DFT results

At the r2SCAN+rVV10 level, PbS(100) grown on ScN(100) shows a work of interfacial separation of 0.614 J m⁻², a minimum interfacial distance of 2.69 Å and a dipole-induced potential shift at the interface of 0.204 eV. According to r2SCAN+rVV10, rhombohedral Al₂O₃(11-23) grown on RbI(100) has a work of interfacial separation of 0.775 J m⁻², a minimum interfacial distance of 2.63 Å and a dipole-induced potential shift at the interface of 0.784 eV. According to r2SCAN+rVV10, TiO₂(110) [P4₂/mnm] grown on MgF₂(110) has a work of interfacial separation of 1.74 J m⁻², a minimum interfacial distance of 2.03 Å and a dipole-induced potential shift at the interface of -0.421 eV. At the r2SCAN+rVV10 level, BaWO₄(001) grown on LiF(100) shows a work of interfacial separation of 0.467 J m⁻², a minimum interfacial distance of 2.15 Å and a dipole-induced potential shift at the interface of 0.128 eV. According to r2SCAN+rVV10, Y₂C(0001) grown on NiMnSb(111) has a work of interfacial separation of 2.54 J m⁻², a minimum interfacial distance of 2.88 Å and a work function of the film minus that of the substrate of 0.200 eV. According to r2SCAN+rVV10, Pm-3m SrTl(110) on F-43m TiNiSn(110), fit 2 (remark: this method failed a lab check: work of separation) has a work of interfacial separation of 1.89 J m⁻². According to r2SCAN+rVV10, YSe(100) grown on NdPt₂(100) has a work of interfacial separation of 2.03 J m⁻², a minimum interfacial distance of 2.83 Å and a work function of the film minus that of the substrate of -1.13 eV. At the r2SCAN+rVV10 level, Rh(110) grown on MgSe₂(110) (remark: this method failed a lab check: work of separation) shows a work of interfacial separation of 2.88 J m⁻². At the r2SCAN+rVV10 level, cubic BN(100) grown on Ca₃VN₃(100) shows a work of interfacial separation of 2.50 J m⁻², a minimum interfacial distance of 1.48 Å and a dipole-induced potential shift at the interface of 3.18 eV. At the r2SCAN+rVV10 level, ErNiSb(110) grown on Si(110) shows a work of interfacial separation of 2.23 J m⁻², a minimum interfacial distance of 2.28 Å and a dipole-induced potential shift at the interface of -1.31 eV. At the r2SCAN+rVV10 level, Ti₂AlC(0001) grown on ZrMo₂(111) shows a work of interfacial separation of 5.38 J m⁻², a minimum interfacial distance of 2.79 Å and a work function of the film minus that of the substrate of 0.0983 eV. At the r2SCAN+rVV10 level, Cu(111) grown on SrGa₂Te₄(110), fit 2 (remark: this method failed a lab check: work of separation) shows a work of interfacial separation of 1.36 J m⁻². According to r2SCAN+rVV10, Fd-3m Si(111) on Pnma SrIn2O4(100) has a work of interfacial separation of 2.95 J m⁻², a minimum interfacial distance of 1.62 Å and a dipole-induced potential shift at the interface of 0.965 eV. At the r2SCAN+rVV10 level, Pmmm KAuO2(001) on P63/mmc MoTe2(0001), fit 2 shows a work of interfacial separation of 0.252 J m⁻², a minimum interfacial distance of 3.59 Å and a dipole-induced potential shift at the interface of -2.32 eV. At the r2SCAN+rVV10 level, Pm-3m LaMg(110) on Pm-3m PrMg(110) shows a work of interfacial separation of 1.99 J m⁻², a minimum interfacial distance of 3.39 Å and a work function of the film minus that of the substrate of -0.112 eV. At the r2SCAN+rVV10 level, Sb(0001) on top of TaN-terminated Ta₂N(11−21) shows a work of separation (WoS) of 1.56 J m⁻², an equilibrium wetting angle θ_eq of 0 degrees and an interlayer distance at the interface of 2.24 Å. According to r2SCAN+rVV10, P42/n Hf3Ge(100) on P4/nmm WO3(001) (remark: this method failed a lab check: work of separation) has a work of interfacial separation of 3.77 J m⁻². At the r2SCAN+rVV10 level, R-3m MoB2(01-12) on P-3m1 HfS2(0001) (remark: this method failed a lab check: work of separation) shows a work of interfacial separation of 1.13 J m⁻². According to r2SCAN+rVV10, Cmcm BaPd(010) on Fd-3m Bi2Ir2O7(100) has a work of interfacial separation of 2.35 J m⁻², a minimum interfacial distance of 2.38 Å and a work function of the film minus that of the substrate of -2.59 eV. According to r2SCAN+rVV10, LiC(101) grown on AlN(10-10) has a work of interfacial separation of 1.17 J m⁻², a minimum interfacial distance of 1.95 Å and a dipole-induced potential shift at the interface of -1.04 eV. At the r2SCAN+rVV10 level, ZnRh₂O₄(110) grown on BeSe(110) shows a work of interfacial separation of 1.91 J m⁻², a minimum interfacial distance of 1.50 Å and a dipole-induced potential shift at the interface of -0.0945 eV. According to r2SCAN+rVV10, BaS(100) grown on cubic BN(110) has a work of interfacial separation of 0.458 J m⁻², a minimum interfacial distance of 2.01 Å and a dipole-induced potential shift at the interface of -1.31 eV. At the r2SCAN+rVV10 level, NdCd(110) grown on Ba₂ZnAs₂(010) (remark: this method failed a lab check: work of separation) shows a work of interfacial separation of 0.876 J m⁻². According to r2SCAN+rVV10, Pnma Cs2S(100) on Fm-3m CaO(100) has a work of interfacial separation of 0.245 J m⁻², a minimum interfacial distance of 3.06 Å and a dipole-induced potential shift at the interface of -1.05 eV. At the r2SCAN+rVV10 level, P-3m1 Ag2BaS2(0001) on P-3m1 BaMg2P2(0001) shows a work of interfacial separation of 1.59 J m⁻², a minimum interfacial distance of 2.52 Å and a dipole-induced potential shift at the interface of 0.417 eV. According to r2SCAN+rVV10, BaTe(100) grown on TiO₂(101) [I4₁/amd] has a work of interfacial separation of 0.811 J m⁻², a minimum interfacial distance of 2.58 Å and a dipole-induced potential shift at the interface of -0.821 eV. At the r2SCAN+rVV10 level, Fd-3m La2Zr2O7(110) on P-3m1 SrMg2As2(0001) shows a work of interfacial separation of 0.851 J m⁻², a minimum interfacial distance of 1.98 Å and a dipole-induced potential shift at the interface of -0.959 eV. According to r2SCAN+rVV10, WSi₂(101) grown on rhombohedral Al₂O₃(0001) (remark: this method failed a lab check: work of separation) has a work of interfacial separation of 1.36 J m⁻². At the r2SCAN+rVV10 level, Ti₂GaC(0001) grown on LiRhO₂(0001) (remark: this method failed a lab check: work of separation) shows a work of interfacial separation of 4.51 J m⁻². According to r2SCAN+rVV10, I4/mmm In(110) on Fm-3m Cu(100), fit 3 has a work of interfacial separation of 2.16 J m⁻², a minimum interfacial distance of 2.54 Å and a work function of the film minus that of the substrate of -0.475 eV. At the r2SCAN+rVV10 level, SrMg₂Sb₂(0001) grown on CaMg₂Sb₂(0001), fit 2 shows a work of interfacial separation of 1.34 J m⁻², a minimum interfacial distance of 2.89 Å and a dipole-induced potential shift at the interface of -0.0548 eV. At the r2SCAN+rVV10 level, Fm-3m CaTe(100) on I41/amd CaCrO4(110) shows a work of interfacial separation of 0.554 J m⁻², a minimum interfacial distance of 2.31 Å and a dipole-induced potential shift at the interface of -0.445 eV.